According to DFT-LDA, YScZn6 (P4/mmm) has a calculated band gap of 0.00 eV. At the AM05 level, In2Ge2O7 (C2/m) (at the lattice parameters of Y2Ge2O7) shows a calculated band gap of 1.33 eV. In the lab, unstrained In2Ge2O7 (C2/m) shows a band gap of 4.43 eV. According to DD-RSH-CAM, Ge4SSeTe2 (Pm) has a calculated band gap of 0.95 eV. According to HSEsol+SOC, Ru3RhSn8 (P422) (+1% (100) biaxial strain) has a calculated band gap of 0.00 eV.